Computed values

1. monoclinic Pd₆Au₃In (space group P2₁/m, no. 11): r2SCAN net magnetic moment 0.00 μB per atom
2. tetragonal TiPd₅Si (space group P4/mmm, no. 123): r2SCAN (remark: the magnetic order is undecided) net magnetic moment 0.00 μB per atom
3. rhombohedral Ni₂O₃ (nickel(III) oxide) (space group R-3c, no. 167): r2SCAN net magnetic moment 0.40 μB per atom
4. monoclinic Ho₂Re₂C₃ (space group C2/m, no. 12): r2SCAN (remark: 4f moments left out) net magnetic moment 0.00 μB per atom
5. orthorhombic CoNb₂O₆ (cobalt niobate) (space group Pbcn, no. 60): r²SCAN+U (remark: the magnetic order is undecided) net magnetic moment 0.33 μB per atom
6. orthorhombic InCl₂ (indium(II) chloride) (space group Pnna, no. 52): r²SCANh net magnetic moment 0.00 μB per atom
7. orthorhombic CaTi₂O₅ (space group Cmcm, no. 63): r2SCAN net magnetic moment 0.00 μB per atom
8. Sc3AlC4 (space group Cm): r2SCAN net magnetic moment 0.00 μB per atom
9. orthorhombic Cu₂NiO₃ (space group Pmmn, no. 59): r²SCAN+U net magnetic moment 0.00 μB per atom
10. tetragonal NpRu₂Si₂ (space group I4/mmm, no. 139): r2SCAN net magnetic moment 0.00 μB per atom
11. orthorhombic Cu₂HgSiS₄ (space group Pmn2₁, no. 31): r2SCAN net magnetic moment 0.00 μB per atom
12. orthorhombic Ho₃Ga₄ (space group Immm, no. 71): r²SCAN+rVV10 (remark: 4f moments left out; the magnetic order is undecided) net magnetic moment 0.09 μB per atom
13. B2 TiPt (space group Pm-3m): r2SCAN net magnetic moment 0.00 μB per atom
14. orthorhombic NiTeO₃ (nickel tellurite) (space group Pnma, no. 62): r²SCAN+U net magnetic moment 0.00 μB per atom
15. KAu3Ga4 (space group P4/mmm): r²SCAN+rVV10 net magnetic moment 0.00 μB per atom
16. tetragonal SrMnPF (space group P4/nmm, no. 129): r2SCAN net magnetic moment 0.00 μB per atom
17. monoclinic FeSiB (space group C2/m, no. 12): r2SCAN net magnetic moment 0.00 μB per atom
18. Tl2SiSe3 (space group P-1): r²SCAN+rVV10 net magnetic moment 0.00 μB per atom
19. stannite CuZn₂GaSe₄: r²SCAN+rVV10 net magnetic moment 0.00 μB per atom
20. La3NbO7 (space group Pnma): HSE06 net magnetic moment 0.00 μB per atom
21. Ga4As3P (space group P-43m): r2SCAN net magnetic moment 0.00 μB per atom
22. hexagonal Hf₂CAs (space group P6₃/mmc, no. 194): r2SCAN net magnetic moment 0.00 μB per atom
23. rhombohedral Pd₄Au₃ (space group R-3m, no. 166): r2SCAN (remark: the magnetic order is undecided) net magnetic moment 0.19 μB per atom
24. Pd3Si (space group Pnma): r2SCAN net magnetic moment 0.00 μB per atom
25. Gd3AlS6 (space group Cmc21): r2SCAN (remark: the magnetic order is undecided) net magnetic moment 0.00 μB per atom
26. hexagonal LaCo₂Ga₉ (space group P6/mmm, no. 191): r2SCAN net magnetic moment 0.00 μB per atom
27. tetragonal FeB (iron monoboride) (space group I4₁/amd, no. 141): r2SCAN net magnetic moment 1.06 μB per atom [measured: FeB (Pnma): saturation moment per atom 0.56 μB (extrapolated to 0 K)]
28. trigonal NdNiCl (space group P-3m1, no. 164): r²SCAN+rVV10 (remark: 4f moments left out) net magnetic moment 0.00 μB per atom
29. trigonal CaI₂ (calcium iodide) (space group P-3m1, no. 164): rev-vdW-DF2 net magnetic moment 0.00 μB per atom
30. InNbO4 (space group P2/c): HSE06+D3 net magnetic moment 0.00 μB per atom
31. orthorhombic SrZn₄Ge₂ (space group Cmmm, no. 65): r2SCAN net magnetic moment 0.00 μB per atom
32. anhydrite (calcium sulfate): r2SCAN net magnetic moment 0.00 μB per atom